CuAu-ordered GaAlAs2 (space group P-4m2), Cd on Al's site, an ordered alloy; DFT-r2SCAN; nearest-neighbour distance dNN of Cd (neighbour: As), charge 0: 2.58 Å; Cd displacement from the ideal lattice site, charge state 0: 0.02 Å; nearest-neighbour distance dNN of Cd (neighbour: As), charge -1: 2.59 Å; Cd displacement from the ideal lattice site, charge state -1: 0.01 Å